Simulation summary

the reaction Sc(acac)2* → Sc(CH3C(O)CHC(CH2)O)(acac)* + H* on Sc/Si-terminated ScSi(010) (axes c < a < b), acac: acetylacetonate
functional: RPBE//rev-vdW-DF2
activation barrier from the adsorbed reactant: 0.89 eV

chlorine at the Σ13 (31-40)[0001] symmetric tilt boundary of hexagonal close-packed Ru, replacing the most tightly squeezed ruthenium atom, one solute atom for every 0.83 nm²
functional: DFT (r2SCAN)
remark: this method missed its lab check
segregation energy from a substitutional site in bulk Ru (negative if bound): -1.68 eV

Re single atom + V_S(top) in free-standing 1T-SnS2 monolayer, adsorbed from above, 47-atom sheet supercell
functional: r2SCAN+rVV10
highest filled level relative to the vacuum (on the atom's side): -6.18 eV
lowest empty level relative to the vacuum (on the atom's side): -5.44 eV

HF-mediated Si–N bond cleavage in the SiF3-N(SiH3)2 cluster model of SiN_x in water, etchant 1 mol dm⁻³, 1 additional explicit solvent water, associative mechanism
functional: LC-ωPBE-D3(BJ)/SMD//B3LYP-D4
remark: this method missed its lab check; ωB97M-V's Si-N barriers are far below those from measured etch rates
Gibbs energy barrier at 25 °C (largest rise from the reactants or any minimum reached first): 63.5 kJ/mol
log10 of the Eyring rate per bond in s⁻¹ (25 °C, 1 mol/L of etchant): 1.7

aqueous oxidation of the Si-H bond of Si-H on the dimer of a nine-atom cage cut from Si(100) and capped with H (a cluster model of silicon) by H2O2 with HCl, concerted oxidation pathway, 3 extra explicit waters, 1 mol L⁻¹ pre-associated etchant
functional: ωB97M-V/SMD//B3LYP-D4
remark: this method missed its lab check
Gibbs energy of the reactant complex relative to the separated reactants (25 °C): 23.8 kJ/mol
Gibbs energy of the product complex relative to the separated reactants (25 °C): -391.6 kJ/mol

surface reaction CH3CH2I_ads → C2H5_ads + I_ads on Ir(111) with 7.8 × 10¹⁴ cm⁻² of preadsorbed Cl, in-plane cell area 1.03 nm²
functional: RPBE//rev-vdW-DF2
remark: the barrier may be too high, as the path starts above the reactants' lowest state; the layer rearranges into a higher form than its reference, and a lower one may exist; the search may have missed a lower arrangement of the layer; a lower path, on which other bonds change too, may exist; the reactant is unbound in this method, so this means little
activation barrier from the adsorbed reactant: 2.06 eV

bixbyite In2O3(111) fluorinated with 3.4 bridging F per nm², recoil ejection of F from the surface, PKA: outermost F, 2 F-In bonds to the surface, recoil energy 9.617 eV at polar angle 50° from the outward normal, random unblocked azimuth, 1.78 nm² cell, 0 K, single MD trajectory
functional: r2SCAN molecular dynamics
magnetic moment within the F's atomic spheres (at 8.27 fs): 0.00 μB
magnetic moment within the F's atomic spheres (at 16.97 fs): 0.00 μB
magnetic moment within the F's atomic spheres (at 28.74 fs): 0.00 μB
magnetic moment within the F's atomic spheres (at 41.97 fs): 0.36 μB
magnetic moment within the F's atomic spheres (at 58.73 fs): 0.47 μB

HfO4Zr (space group No. 7), La atom occupying a Hf lattice site neighboring a La atom occupying a Zr lattice site, polar orthorhombic phase, Hf and Zr in alternate (001) planes, charge 0, atom: O with 1 Hf at 2.06 Å, 1 Zr at 2.06 Å and 2 La at 2.42 to 2.43 Å, 2.4 Å from the defect
functional: DFT (r2SCAN)
Bader charge of O (ground state): -1.31 e
change in the Bader charge of O (from the perfect crystal): 0.03 e